Computed values

Task: estimate the DD-PBE0 on HSE06 geometries result for a defect pair of the O self-interstitial and the O self-interstitial (O<sub>i</sub>–O<sub>i</sub>) in quartz (silicon dioxide) (P3<sub>2</sub>21, no. 154) (charge -1, spin 1/2, about C1 symmetry, nucleus: O with 1 O at 1.31 Å and 1 Si at 2.03 Å, part of the defect and with the most spin) (remark: the sign means little, as η is near 1).
Answer: nuclear quadrupole coupling constant of ¹⁷O 14.2 MHz

Q: What does CCSD(T)//ωB97X-D3(BJ) give for the gas-phase dissociative electron attachment e⁻ + HfCl(OEt) → HfCl⁻ + OEt (remark: not checked against measurements; the spin-orbit correction may lower a closed shell slightly too much; a structure keeps a stray imaginary mode)?
A: The E<sub>th</sub> (thermochemical, 0 K) is 5.09 eV.